First-principles data

We ran r2SCAN on ordered AgCd0.5Zn1.5AlS4 (space group P1, #1) and found that its effective mass of electrons is 0.22 m_0. When Ba3CaS4 (space group P4/mmm) is calculated with mTASK, the effective mass of electrons is 0.49 m_0. We ran WC on ZrGeO4 (space group Cmmm) and found that its effective mass of electrons is 0.36 m_0. When RbCsCaH4 (space group I4mm, #107) is calculated with rev-vdW-DF2, the effective mass of electrons is 0.75 m_0. We ran HISS on LiHg2TlSe2S2 (space group C2, #5) and found that its effective mass of electrons is 0.14 m_0. We ran HISS+SOC on Ga3AlP3N (space group R3m, #160) and found that its effective mass of electrons is 0.22 m_0. We ran r2SCAN on Ba3Sr3P3ICl2 (space group Cm, #8) (remark: doubtful) and found that its effective mass of electrons is 0.49 m_0. We ran r2SCAN on ordered Hg0.5Cd0.5S0.75Se0.25 (space group P3m1, #156) and found that its effective mass of electrons is 0.05 m_0. When Cd6SSe4Te (space group P3m1, #156) is calculated with mTASK, the effective mass of electrons is 0.16 m_0. When Sn2TiS3Se3 (space group P3m1, #156) is calculated with r2SCAN+D3(BJ)-ATM, the effective mass of electrons is 0.86 m_0. When K2SCl6 (space group C2/m, #12) is calculated with r2SCAN+rVV10 (remark: doubtful), the effective mass of electrons is 0.50 m_0. When ordered In0.4Al0.6P0.8Sb0.2 (space group Cm, #8) is calculated with r2SCAN-L, the effective mass of electrons is 0.36 m_0. We ran r2SCAN on La4Lu2O9 (space group P3m1, #156) and found that its effective mass of electrons is 2.34 m_0. When Al4InNAs4 (space group Imm2, #44) is calculated with r2SCAN+rVV10, the effective mass of electrons is 0.13 m_0. We ran r2SCAN+SOC on ZnCd2HgS3Se (space group Pm) and found that its effective mass of electrons is 0.11 m_0. We ran PBEsol on SrSi4O9 (space group C2, #5) and found that its effective mass of electrons is 0.51 m_0. We ran PBEsol on Be3MgS3Se (space group P3m1, #156) and found that its effective mass of electrons is 0.52 m_0. When KTlSe3 (space group Cmc2_1, #36) is calculated with LDA (remark: doubtful: the gap is so narrow that the bands may be inverted), the effective mass of electrons is 0.24 m_0. When Sc5AgSe8 (space group F-43m, #216) is calculated with PBEsol, the effective mass of electrons is 0.58 m_0. We ran MN15-L on SnHfO3 (space group P2_1/m, #11) and found that its effective mass of electrons is 0.93 m_0. We ran PBEsol on Mg5S3Se2 (space group I-4m2) and found that its effective mass of electrons is 0.22 m_0. We ran BLYP+U on SrSnP2O8 (space group C2/m, #12) and found that its effective mass of electrons is 0.67 m_0. We ran HSE06 on Ca2CdBi2 (space group Cmc21) and found that its effective mass of electrons is 0.04 m_0. We ran HSE06 on MgHg2Cd3S3Te3 (space group P31m) and found that its effective mass of electrons is 0.13 m_0.